Simulation summary

Rh3Zn2Ge2 (R-3m) | r2SCAN meta-GGA | bulk resistivity times mean free path along the axis where the product is largest: 19.3 ×10⁻¹⁶ Ω m²
La4ZnAl3 (P4/mmm) | r2SCAN meta-GGA | La 5d electron count per atom (filled states): 2.4 | lanthanum 5d band centre (filled states only, Fermi level at zero): -1.73 eV | La 4f electron count per atom (filled states): 0.2 | lanthanum 4f band centre (filled states only, Fermi level at zero): -0.89 eV | Zn 3d electron count per atom (filled states): 9.9 | zinc 3d band centre (filled states only, Fermi level at zero): -7.15 eV
MgInBr3 (Pnma) | r2SCAN+rVV10 | a-axis hole effective mass: 0.65 m0 | hole effective mass along b: 1.1 m0 | hole effective mass along c: 4.3 m0
AuAt (C2/m) | r2SCAN+rVV10 | formation energy: 0.10 eV per atom
Ac3SbN2 (Cmcm) | r2SCAN+rVV10 shifted to the HSE06 gap | refractive index for 589 nm light polarised parallel to the a-axis: 4.44 | nb(589 nm): 3.68 | c-axis refractive index at 589 nm: 4.98
Tl2GeS3 (P-1) | r2SCAN+rVV10 | bulk modulus B0: 22 GPa
Fe(C3H6O)2(SCN)2 (P-1) | r2SCAN+rVV10 | C 2p electron count per atom (filled states): 2.6 | mean energy of the filled carbon 2p states measured from the valence band edge: -6.57 eV | O 2p electron count per atom (filled states): 4.6 | mean energy of the filled oxygen 2p states measured from the valence band edge: -6.05 eV | S 3p electron count per atom (filled states): 4.3 | mean energy of the filled sulfur 3p states measured from the valence band edge: -3.70 eV
TaPd8Al2 (C2/m) | r2SCAN meta-GGA | total DOS at the Fermi energy calculated with SOC: 0.47 per eV per atom
Ca2MgMoO6 (C2/m) | r2SCAN meta-GGA | main component Vzz of the EFG tensor at Ca: -2.58 ×10²¹ V/m² | EFG asymmetry parameter η at the Ca site: 0.47 | absolute value of the nuclear quadrupole coupling constant of calcium: 2.55 MHz | max. NQR freq. (Ca): 0.534 MHz | main component Vzz of the EFG tensor at Mg: -0.43 ×10²¹ V/m² | EFG asymmetry parameter η at the Mg site: 0.91
MnSnS3 (Pnma) | r2SCAN+rVV10 | Mn 3d electron count per atom (filled states): 5.3 | manganese 3d band centre (filled states only, Fermi level at zero): -3.92 eV | Sn 5s electron count per atom (filled states): 1.8 | tin 5s band centre (filled states only, Fermi level at zero): -5.66 eV | Sn 5p electron count per atom (filled states): 1.8 | S 3p electron count per atom (filled states): 4.6
Y2RhPt3Ga4 (P-4m2) | r2SCAN meta-GGA | bulk resistivity times mean free path along the axis where the product is largest: 17.6 ×10⁻¹⁶ Ω m²
Rb2NbI5Cl (I4mm) | r2SCAN+rVV10 | magnetic moment: 0.00 μ_B/atom
BaCa5As4 (C2/m) | HSE06 hybrid DFT | theoretical bandgap energy: 1.31 eV
Zn2InCr3S8 (R-3m) | r2SCAN meta-GGA | mean atomic volume: 18.8 Å3/atom
Na2SrNp2O7 (I4/mmm) | r2SCAN meta-GGA | DOS effective mass md* of the conduction band: 11 m0 | effective conduction band density of states (300 K): 9.8e+20 cm^-3 | energy difference from the first conduction band to the next with the same spin: 0.02 eV | hole effective mass mp*: 3.1 m0 | effective hole mass for density of states calculations: 4.1 m0 | Nv at room temperature: 2.1e+20 cm^-3
NaAg2SeCl8 (P2/m) | r2SCAN+rVV10 shifted to the HSE06 gap | long-wavelength index of refraction: 3.47 | ε_inf: 12.0 | n(589 nm): 2.14 | Δn (long-wavelength limit): 2.287 | birefringence value (Δn) at λ = 589 nm: 0.648 | direct absorption edge (α = 1 μm⁻¹): 0.49 eV
TiFeIrSn (F-43m) | r2SCAN meta-GGA | real part of the relative permittivity at 633 nm: 7.8 | imaginary permittivity ε″ at 633 nm: 20
Ta2TeS3 (Imm2) | r2SCAN+rVV10 | Fermi-level DOS projected onto Ta 5d orbitals (per eV per Ta atom): 1.29 | Fermi-level DOS projected onto Te 5s orbitals (per eV per Te atom): 0.014 | Fermi-level DOS projected onto Te 5p orbitals (per eV per Te atom): 0.38 | Fermi-level DOS projected onto S 3p orbitals (per eV per S atom): 0.18
2Ha-tantalum(IV) selenide | r2SCAN+rVV10 | electron effective mass m*: 1.30 m0
Ca3As2F (C2/c) | r2SCAN meta-GGA | hole effective mass along b: 0.58 m0 | hole mass 32° off the bc-plane normal: 1.1 m0 | effective mass of holes at an angle of 10° to [10−1]: 5.8 m0
silicon ditelluride (SiTe2) (I-42d) | r2SCAN+rVV10 | DOS effective mass md* of the conduction band: 0.74 m0 | effective conduction band density of states (300 K): 1.6e+19 cm^-3 | energy separation between the two lowest conduction bands: 0.00 eV | hole effective mass mp*: 0.53 m0 | effective hole mass for density of states calculations: 0.51 m0 | Nv at room temperature: 9.2e+18 cm^-3
PaPuP2 (R-3m) | r2SCAN meta-GGA | magnitude of the Pa spin magnetic moment with spin-orbit coupling: 0.07 Bohr magnetons | magnitude of the Pu spin magnetic moment with spin-orbit coupling: 4.48 Bohr magnetons | net spin moment μS from a spin-orbit calculation: 4.80 μB per formula unit
Ba4BiTe3 (Pm-3m) | r2SCAN+rVV10 | R(450 nm): 23 % | R(550 nm): 20 % | R(633 nm): 19 % | R(650 nm): 19 %
TlNiPaS3 (Cmcm) | r2SCAN meta-GGA | formation energy: -1.27 eV per atom
Cs2Ga2O(BO3)2 (P21/c) | r2SCAN meta-GGA | ratio of bulk modulus to shear modulus: 2.06 | speed of longitudinal sound waves: 3.71 km/s | shear wave velocity: 2.02 km/s | average sound speed v_avg: 2.25 km/s | Debye temperature TD: 264 K | minimum phonon thermal conductivity: 0.67 W/mK
strontium iron molybdenum oxide (Sr2FeMoO6) (C2/m) | r2SCAN+U | d(log moment)/d(log volume): 0.16 | bulk modulus of elasticity: 169 GPa
Ca5IrAu2 (Pbam) | r2SCAN meta-GGA | CIE 1976 lightness: 79 | CIELAB a*: -2 | colour coordinate b*: 5 | chroma in the CIE L*a*b* colour space: 5
Sr2TaO3N (Cmcm) | r2SCAN shifted to the HSE06 gap | theoretical absorption onset relative to the band gap: 0.00 eV | direct absorption edge (α = 10 μm⁻¹): 4.23 eV | ideal solar conversion efficiency of a 0.5 micron thick PV cell without phonon-assisted absorption: 22.4 %
Eu3BiO7 (P-1) | r2SCAN meta-GGA | saturation magnetisation μ_0M_s: 1.31 T
Mg2ZnAs2 (Ibam) | r2SCAN shifted to the HSE06 gap | theoretical absorption onset relative to the band gap: 0.45 eV | direct absorption edge (α = 10 μm⁻¹): 2.25 eV | direct absorption coefficient at 589 nm: 9.5 per μm | ideal solar conversion efficiency of a 0.5 micron thick PV cell without phonon-assisted absorption: 3.8 %
Li3Ce2ZrSe6 (C2/m) | r2SCAN meta-GGA | hull distance: 40 meV atom⁻¹ | cohesive energy per atom: 4.56 eV per atom | crystal density: 5.01 g/cc
C7H6N4NiS2 (P21/c) | r2SCAN+rVV10 | hole effective mass along b: 1.7 m0